reaction Mo5Si3(s) + MoBr4(g) → 2 Mo3Si(s) + SiBr4(g) / r²SCAN+rVV10//rev-vdW-DF2 (remark: this method missed its lab check, putting depositions too far uphill) / ΔE_elec of reaction -1.17 eV / reaction free energy at 200 °C with each gas at 1 bar -0.96 eV / reaction free energy at 300 °C with each gas at 1 bar -0.91 eV / reaction free energy at 400 °C with each gas at 1 bar -0.87 eV
reaction Ru(acac)2(CO)2(g) + 1/2 Si2H6(g) → Ru(s) + SiH3OC(CH3)(CHC(CH3)(O))(g) + 7/2 CHCOH(g) + 1/4 O2(g), acac: acetylacetonate / r²SCAN+rVV10//rev-vdW-DF2 (remark: this method missed its lab check, putting depositions too far uphill) / ΔE_elec of reaction 11.77 eV / reaction free energy at 200 °C with each gas at 1 bar 8.66 eV / reaction free energy at 300 °C with each gas at 1 bar 8.07 eV / reaction free energy at 400 °C with each gas at 1 bar 7.49 eV
conversion of TiI4(g) + 3 SiH3CH3(g) into TiSi2(s) + SiI4(g) + 3 H2(g) + 3 CH4(g) / r²SCAN+rVV10//rev-vdW-DF2 (remark: this method missed its lab check, putting depositions too far uphill) / ΔE_elec of reaction -0.80 eV / reaction free energy at 200 °C with each gas at 1 bar -2.00 eV / reaction free energy at 300 °C with each gas at 1 bar -2.25 eV / reaction free energy at 400 °C with each gas at 1 bar -2.51 eV
reaction Al(CH3CH(CH2)CH3)3(g) + NiCp(NO)(g) → NiAl(s) + 4/5 CpH(g) + CH3CH(CH3)CH3(g) + 2 CH3C(CH2)CH3(g) + CO(g) + 3/5 H2(g) + 1/2 N2(g) / rev-vdW-DF2 (remark: this method missed its lab check, putting depositions too far uphill) / ΔE_elec of reaction -1.43 eV / reaction free energy at 200 °C with each gas at 1 bar -4.56 eV / reaction free energy at 300 °C with each gas at 1 bar -5.14 eV / reaction free energy at 400 °C with each gas at 1 bar -5.72 eV
reaction MoH2Cp2(g) + 2 SiH3N(CH3)2(g) → MoSi2(s) + 2 CpH(g) + 2 CH3NCH2(g) + 4 H2(g) / r²SCAN+rVV10//rev-vdW-DF2 (remark: this method missed its lab check, putting depositions too far uphill) / ΔE_elec of reaction 1.78 eV / reaction free energy at 200 °C with each gas at 1 bar -1.70 eV / reaction free energy at 300 °C with each gas at 1 bar -2.35 eV / reaction free energy at 400 °C with each gas at 1 bar -2.99 eV
W(CO)6/HCOOH process for W, W(CO)6(g) + 6 HCOOH(g) → W(s) + 6 CO2(g) + 6 CO(g) + 6 H2(g) / RPBE//rev-vdW-DF2 (remark: this method missed its lab check, putting depositions too far uphill) / ΔE_elec of reaction 3.71 eV / reaction free energy at 200 °C with each gas at 1 bar -4.34 eV / reaction free energy at 300 °C with each gas at 1 bar -5.71 eV / reaction free energy at 400 °C with each gas at 1 bar -7.08 eV
the reaction Rh(EtCp)(chd)(g) + 7/2 N2H4(g) → Rh(s) + C6H6(g) + 7 HCN(g) + 9 H2(g), chd: 1,3-cyclohexadiene / rev-vdW-DF2 (remark: this method missed its lab check, putting depositions too far uphill) / ΔE_elec of reaction 8.49 eV / reaction free energy at 200 °C with each gas at 1 bar -2.33 eV / reaction free energy at 300 °C with each gas at 1 bar -4.07 eV / reaction free energy at 400 °C with each gas at 1 bar -5.84 eV
reaction ZrCl4(g) + 6 SiHCl3(g) → ZrSi2(s) + 4 SiCl4(g) + 6 HCl(g) / r²SCAN+rVV10//rev-vdW-DF2 (remark: this method missed its lab check, putting depositions too far uphill) / ΔE_elec of reaction 5.32 eV / reaction free energy at 200 °C with each gas at 1 bar 3.87 eV / reaction free energy at 300 °C with each gas at 1 bar 3.59 eV / reaction free energy at 400 °C with each gas at 1 bar 3.31 eV
reaction HfI4(g) + 7/3 SiH3CH3(g) → HfSi(s) + 4/3 SiI3CH3(g) + 3 H2(g) + CH4(g) / r²SCAN+rVV10//rev-vdW-DF2 (remark: this method missed its lab check, putting depositions too far uphill) / ΔE_elec of reaction 0.05 eV / reaction free energy at 200 °C with each gas at 1 bar -0.78 eV / reaction free energy at 300 °C with each gas at 1 bar -0.95 eV / reaction free energy at 400 °C with each gas at 1 bar -1.12 eV
reaction NiCp(NO)(g) + 2 SiH3N(CH3)2(g) → NiSi2(s) + 3/5 CpH(g) + C2H2(g) + 3 HCN(g) + CO(g) + 36/5 H2(g) / rev-vdW-DF2 (remark: this method missed its lab check, putting depositions too far uphill) / ΔE_elec of reaction 6.62 eV / reaction free energy at 200 °C with each gas at 1 bar -0.94 eV / reaction free energy at 300 °C with each gas at 1 bar -2.23 eV / reaction free energy at 400 °C with each gas at 1 bar -3.54 eV
reaction MoO2(acac)2(g) + 1/3 H2O(g) → Mo(s) + 19/3 CO(g) + 11/3 CH4(g), acac: acetylacetonate / rev-vdW-DF2 (remark: this method missed its lab check, putting depositions too far uphill) / ΔE_elec of reaction 7.15 eV / reaction free energy at 200 °C with each gas at 1 bar 0.20 eV / reaction free energy at 300 °C with each gas at 1 bar -1.10 eV / reaction free energy at 400 °C with each gas at 1 bar -2.39 eV
reaction Sc(Me-amd)3(g) + 13/2 SiCl4(g) → ScSi(s) + 11/2 SiCl2(g) + 3 C2H2(g) + 6 HCN(g) + 15 HCl(g), Me-amd: N,N'-dimethylacetamidinate / rev-vdW-DF2 (remark: this method missed its lab check, putting depositions too far uphill) / ΔE_elec of reaction 40.31 eV / reaction free energy at 200 °C with each gas at 1 bar 21.47 eV / reaction free energy at 300 °C with each gas at 1 bar 18.08 eV / reaction free energy at 400 °C with each gas at 1 bar 14.68 eV